Formula & Symmetry & Theory & Remark & Elastic stiffness c44 [GPa] & ν$_{VRH}$ & Longitudinal acoustic velocity (polycrystalline average) [km s⁻¹] & v$_{t}$ (polycrystal) [km s⁻¹] & Elastic-constant Debye temperature T$_{D}$ [K] \\
\hline
Mg$_{4}$NiZn$_{3}$ & P4/mmm & SevenNet-l3i5 (machine-learned potential) & doubtful: it relaxed to a cell whose proportions differ from the given one's by over 8% & 21.58 & 0.402 & 4.103 & 1.662 & 217.6 \\
La$_{2}$PdZnAs$_{2}$O$_{2}$ & P-4m2 & MACE-MPA-0 (machine-learned potential) & - & 29.31 & 0.330 & 4.248 & 2.141 & 270.5 \\
BaMn$_{2}$BiAs & I4mm & SevenNet-0 (machine-learned potential) & not the ground state & 16.50 & 0.307 & 3.020 & 1.592 & 184.4 \\
CsKLi$_{2}$Te$_{2}$ & P-3m1 & PET-OMAD-S+D3(BJ) (machine-learned potential) & - & 17.60 & 0.210 & 3.213 & 1.946 & 206.7 \\